DFT results

the reaction AlHCl2* → AlHCl* + Cl* on Al-terminated Al3Ta(110) by rev-vdW-DF2 → Al–Cl distance in the transition state, breaking bond 3.33 Å, ν‡ (magnitude of the imaginary frequency, fixed slab) 56 cm-1, q_ads(TS), net Bader charge -1.23 e, E_ZPE(TS) − E_ZPE(IS) -0.02 eV